Simulation summary

| Formula | Symmetry | System | Theory | Remark | Result |
|---|---|---|---|---|---|
| hydroxylated monoclinic HfO2(-111), with 2.3 terminal OH and 2.3 bridging OH per nm² | - | N atom (in C6H18N3Sn; bonded to 2 C and Sn) of the adsorbed product of the step O-H* + Sn(NMe2)4 → O-Sn(NMe2)3* + HNMe2, coverage 0.76 per nm² | r2SCAN on r2SCAN+rVV10 geometries | the product may have lower forms | ground-state QTAIM charge of N -1.28 e; final-state Bader charge of N, including the core-hole charge -1.19 e; screening electrons gained by the adsorbate with the core hole (Bader count, which overstates charge transfer) 0.19 |
| Mg diffusion along the coincidence interface of Cu(111) with N-terminated wurtzite AlN(000-1) | - | commensurate 13:9 interface supercell, rotated 13.9°, AlN strained -2.2%/-2.2% | RPBE | the same calculation in r2SCAN missed its lab check; an idealized interface; the cell's two interfaces act on each other across the thin layer | energy of the segregated solute minus that at its most stable site in bulk Cu -1.58 eV |
| W (tungsten) | Im$\bar{3}$m, cubic | iridium diffusing by the vacancy mechanism, substitutional on the W site, paired with V_W | optB86b-vdW on r2SCAN geometries | the same calculation in r2SCAN missed its lab check on differences between solutes | E$_a$ for diffusion, equilibrium c$_v$ 4.22 eV; activation energy of diffusion at a fixed vacancy concentration 0.95 eV |
| gas-phase ligand exchange between NbF$_5$ and GeH$_4$ to form NbHF$_4$ and GeH$_3$F | - | - | PW6B95-D3(BJ)//ωB97X-D3(BJ) | not checked against measurements | enthalpy change of the reaction at 298 K 104.7 kJ/mol |
| amorphous In-Zn mixed oxide with a molar In-to-Zn ratio of 1:1 | - | O atom (bonded to 2 In and 1 Zn; to 3 In and 1 Zn without the defect; 3.03 Å from the defect) at an O vacancy with one H 2.2 Å away (charge -1; as H on metal; the missing O was bonded to 2 In and 1 Zn; the metals nearest to the vacant site are In at 1.6 Å, In at 1.8 Å, Zn at 2.3 Å, In at 3.2 Å and In at 3.3 Å) | r²SCAN | such values missed their lab check; a learned potential made the glass; the structure isn't a minimum in HSE06; it may ionize in a larger cell; metals trap two of the electrons, and in HSE06 such forms are almost never as stable as charge +1 | electric quadrupole coupling constant C_Q of the O-17 nucleus 3.26 MHz; electric-field-gradient (EFG) asymmetry η 0.25 |
| amorphous In-Zn mixed oxide with a molar In-to-Zn ratio of 1:2 | - | O atom (bonded to 2 In and 2 Zn; 3.48 Å from the defect) at an O vacancy (charge +2; the missing O was bonded to 1 In and 3 Zn; nearest metals Zn at 2.5 Å, In at 2.8 Å, Zn at 2.9 Å, Zn at 3.0 Å and Zn at 3.1 Å) | LAK on r2SCAN geometries | such values missed their lab check; a learned potential made the glass | electric quadrupole coupling constant C_Q of the O-17 nucleus -2.68 MHz |
| alpha-Ga2O3 | R-3c | Cu on Ga's site, neutral, 2 unpaired electrons, 1e20 defects/cm³, averaged over directions | PBEsol (partly with r2SCAN force constants) + T-matrix and Boltzmann transport | the same calculation in r2SCAN missed its lab check; leaves out scattering by the defect's spin or reorientation | LTC at 300 K with a 20 nm boundary MFP 5.65 W/m-K; LTC at 300 K with a 100 nm boundary MFP 8.70 W/m-K; LTC at 300 K with a 1000 nm boundary MFP 12.7 W/m-K |
| bare germanium (100) with p(2×2) dimer buckling | - | recoil ejection of Ge from the surface, θ = 50° from the outward normal, φ random over open azimuths, highest atom Ge with 3 Ge-Ge surface bonds, E$_R$ = 11.08 eV, 1.28 nm² cell, T = 0 K, one trajectory | r2SCAN molecular dynamics | - | pull-back force on Ge at 158.71 fs 0.82 eV/Å; pull-back force on Ge at 201.64 fs 0.44 eV/Å |
| MgO (magnesium oxide) | - | Ti$_{\mathrm{Mg}}$–Sc$_{\mathrm{Mg}}$, charge +1, spin 1, about C2v symmetry, nucleus: O with 5 Mg at 2.10 to 2.13 Å and 1 Ti at 2.13 Å, 2.13 Å from the atom with the most spin, mean of 2 alike | PBEsol on HSE06 geometries | - | ¹⁷O hyperfine coupling (A$_{xx}$ + A$_{yy}$ + A$_{zz}$)/3 0.93 MHz; ¹⁷O anisotropic HFCC A$_{aniso}$ (A∥ = A$_{iso}$ + 2A_aniso) -2.04 MHz; ¹⁷O NQCC 0.79 MHz; N↑ − N↓ in the atom's Voronoi cell 0.033 electrons |
| saddle point for Si migration into the Al-terminated (110) surface of Al$_3$Ti | - | 1.4 Si atoms per nm², between the lowest-energy surface and subsurface (depth ≤ 2.15 Å) sites | rev-vdW-DF2 | the saddle leads to a state with a displaced host atom | largest atomic displacement in the host lattice 1.11 Å; deformation energy E$_{def}$ of the host lattice 2.68 eV |
| H–Si(110) (one H on each surface Si) | - | ordered monolayer of the alkene C14H28 (Si-H* + R-CH=CH2 → Si-CH2CH2R*, R = dodecyl), 4.79 molecules per square nanometre, with 2 in the computational cell | rev-vdW-DF2 | this kind of calculation missed its lab check; such changes were mostly too negative | coating-induced work function change Δφ from the vacuum level shift under flat-band conditions -0.72 eV |
| reaction SiCl$_4$* → SiCl$_3$* + Cl* on Ni-terminated δ-Ni$_2$Si(100) (axes b < a < c) precovered with 13.4 Si per nm² | - | slab area 1.05 × 10⁻¹⁴ cm² per cell | harmonic transition-state theory on optB88-vdW//rev-vdW-DF2 | the same calculation in rev-vdW-DF2 missed its lab check on clean surfaces' barriers; the saddle is mainly another motion than the bond's breaking | log10 of the forward rate constant in s⁻¹ at 200 °C 6.3; log10 of the forward rate constant in s⁻¹ at 300 °C 7.3; log10 of the forward rate constant in s⁻¹ at 400 °C 8.0; log10 of the reaction probability per gas-surface collision at 300 °C -3.9 |
| cassiterite (tin dioxide) | - | Ru$_{\mathrm{i}}$, minimum-energy geometry along the jump path | r²SCAN | a rival form or path lies close; not checked against measurements | defect relaxation volume in charge state +2 at E$_F$ = E$_{VBM}$ 10.8 Å3; relaxation volume in charge state +2 with the Fermi level at the conduction band minimum 28.0 Å3 |
| non-crystalline In–Ga–Zn oxide with [In]:[Ga]:[Zn] = 3:2:1 | - | O atom (bonded to 2 In, 1 Ga and 1 Zn at 1.88 to 2.24 Å), quenched sample no. 3, free of defects | LAK on r2SCAN geometries | such values missed their lab check; a learned potential made the glass | electric quadrupole coupling constant C_Q of the O-17 nucleus -2.45 MHz |
| bare AlN (11$\bar{2}$0) surface | - | reaction B(C2H5)3(g) → B(C2H5)2* + C2H5* (dissociative adsorption; B(C2H5)2 goes to the N atom and C2H5 to the Al atom) at two bonded surface atoms (bare Al and bare N), simulation box cross-sectional area: 1.07 nm2 | r2SCAN+rVV10 | its k-points omit Γ, so the gap may be too wide | highest occupied orbital energy E$_{HOMO}$ of the unreacted slab (vacuum level at zero) -6.06 eV; energy of the slab's lowest unoccupied state relative to the vacuum level before reaction -2.03 eV |
| β-Si$_3$N$_4$(10$\bar{1}$0) with NH$_2$ and NH coverages of 4.5 and 4.5 nm⁻² | - | band of the rock of CH3 bonded to Si (the highest in wavenumber of 3 such; 3 modes per cell) at the reacting site after the step N-H* + SiMe3(NMe2) → N-SiMe3* + HNMe2, computational cell 1.3 nm² in area | rev-vdW-DF2 | not checked against measurements; the product may have lower forms | integrated IR absorption intensity per cell, polarised along the surface normal 38 km/mol |